Simulation summary

formula; space group; method; result
La₂Pt₄Ga₃Sb; P4̄m2, #115; r2SCAN meta-GGA; "energy width ΔE of the hyperbolic window 0.00 eV; average interband dielectric loss factor ε″ over the 800–2500 nm band 40"
Ni2CoS6; C2/m; r2SCAN+rVV10; average interband dielectric loss factor ε″ over the 800–2500 nm band 19